Simulation summary

* BaCaSn$_2$O$_6$ [P4/mmm, no. 123]: DFT-PBE electron band mass 0.17 mₑ